First-principles data

According to DFT (LDA), Hg3ZnSTe3 in R3m (remark: doubtful: it includes the strain energy of another functional's geometry) has an E<sub>form</sub> of -0.16 eV per atom.
According to SCAN, Li<sub>2</sub>GeI<sub>4</sub> in I4/mmm, no. 139 (remark: doubtful: it includes the strain energy of another functional's geometry) has an E<sub>form</sub> of -0.85 eV per atom.
At the DFT (r2SCAN) level, Ge<sub>2</sub>S<sub>5</sub> in C2/m, no. 12 shows an E<sub>form</sub> of 0.05 eV per atom.
According to PET-OMAD-S (machine-learned potential), CuW<sub>3</sub> in Immm, no. 71 has an E<sub>form</sub> of 0.32 eV per atom.
According to WC, GeSi5 in P2/c (remark: doubtful: it includes the strain energy of another functional's geometry) has an E<sub>form</sub> of 0.01 eV per atom.
At the PET-OMat-S (machine-learned potential) level, In<sub>2</sub>Au<sub>2</sub>Sn<sub>3</sub> in I4/mmm, no. 139 shows an E<sub>form</sub> of -0.05 eV per atom.
According to BEEF-vdW, FeNi<sub>4</sub> in I4/m, no. 87 (remark: doubtful: it includes the strain energy of another functional's geometry) has an E<sub>form</sub> of -0.02 eV per atom.
At the AM05+SOC level, Sn<sub>3</sub>Ge<sub>2</sub>Si<sub>3</sub> in P3m1, no. 156 (remark: doubtful: it includes the strain energy of another functional's geometry) shows an E<sub>form</sub> of 0.17 eV per atom.
According to DFT-PBEsol, Al<sub>2</sub>In<sub>2</sub>PAsSb<sub>2</sub> in Amm2, no. 38 has an E<sub>form</sub> of -0.17 eV per atom.
At the rMS-RPBEl level, CrAu4 in I4/m (remark: doubtful: it includes the strain energy of another functional's geometry) shows an E<sub>form</sub> of -0.06 eV per atom.
According to hybrid DFT (HSE06), WNiCoCu in F-43m, no. 216 (remark: doubtful: it includes the strain energy of another functional's geometry) has an E<sub>form</sub> of 0.17 eV per atom.
According to SCAN, Ag2CdGeS3Se in Cm (remark: doubtful: it includes the strain energy of another functional's geometry) has an E<sub>form</sub> of -0.40 eV per atom.